## bare a-HfO2, tricarbonyl(trimethylenemethane)ruthenium adsorbed on a full inhibitor layer of aniline (bound by aniline → C6H6N* + H*; 1.7 per nm²), less one molecule per cell,, surface cell area 1.19 nm²
transition-state theory on HSE06-D3(BJ)//r2SCAN+rVV10 results
remark: not checked against measurements; one patch of a glass that a learned potential made; the reference layer relaxed to a lower form; with estimated vibrations
E_a(molecular desorption, 250 °C) in the Arrhenius rate law: 1.08 eV
decadic logarithm of the molecular desorption rate constant in s⁻¹ at 150 °C: 4.9
decadic logarithm of the molecular desorption rate constant in s⁻¹ at 250 °C: 7.4
decadic logarithm of the molecular desorption rate constant in s⁻¹ at 350 °C: 9.1

## amorphous SiO2 surface bearing 4.1 OH groups per nm², reaction Mo(PhEt)2 → Mo(PhEt)* + PhEt (Mo(PhEt)2 = bis(ethylbenzene)molybdenum), A = 1.45 nm², P = 10 Pa
transition-state theory on optB88-vdW//r2SCAN+rVV10 results
remark: r2SCAN+rVV10 missed its lab check on sticking probabilities; a lower path may exist; from a constrained structure, not a true saddle; one patch of a glass that a learned potential made; the slab has a lower form; with estimated vibrations
log10(r_net / s⁻¹) per site at 150 °C, competing reactions neglected: -14.1
log10(r_net / s⁻¹) per site at 250 °C, competing reactions neglected: -10.7

## Ru(0001), with a quarter layer of O in hcp hollows (2×2), reaction Ru(EtCp)2 → C14H17Ru* + H* (by C-H scission, on the surface's metal atoms; Ru(EtCp)2 = bis(ethylcyclopentadienyl)ruthenium) at a full inhibitor layer of (dimethylamino)trimethylsilane (bound by SiMe3(NMe2) → SiC3H9* + C2H6N*; 1.1 per nm²), 1.76 nm² cell
r2SCAN+rVV10 results
remark: not checked against measurements; the inhibitors move aside, over an unknown barrier
saddle-point energy relative to the isolated reactants: 0.07 eV
surface reaction barrier starting from the adsorbed state: 1.07 eV
shift of the transition-state energy by the inhibitor, inhibited less uninhibited surface, each at its best site: 1.17 eV
E(adsorbed products) − E(separated reactants): -0.85 eV

## clean TiN(100), reaction [C3H3N2]* + Ru(EtCp)2 → EtCp* + [C3H3N2]Ru(EtCp)* (Ru(EtCp)2 = bis(ethylcyclopentadienyl)ruthenium) at a full inhibitor layer of imidazole (bound by imidazole → C3H3N2* + ½ H2; 3.9 per nm²), less one molecule per cell,, A = 1.78 nm², P = 10 Pa
transition-state theory on r2SCAN+rVV10 results
remark: not checked against measurements; a lower path may exist; from a constrained structure, not a true saddle; the constraint may raise the top; the product can fall back, so it assumes a further step that takes 1 s; with estimated vibrations
log10(r_net / s⁻¹) per site at 150 °C, competing reactions neglected: -15.4
log10(r_net / s⁻¹) per site at 250 °C, competing reactions neglected: -12.5
log10(r_net / s⁻¹) per site at 350 °C, competing reactions neglected: -12.2

## clean W(110) surface, trimethylaluminium adsorbed on a full inhibitor layer of butanethiol (bound by BuSH → C4H9S* + ½ H2; 6.1 per nm²), less one molecule per cell,, surface cell area 1.48 nm²
transition-state theory on rev-vdW-DF2//r2SCAN+rVV10 results
remark: not checked against measurements; the reference layer relaxed to a lower form; with estimated vibrations
decadic logarithm of the molecular desorption rate constant in s⁻¹ at 150 °C: 12.7